Crystal, Symmetry, Functional, Calculated VBM–CBM gap [eV]
Fr3SbTe3, "R3m, no. 160", HSE06 hybrid DFT, 1.89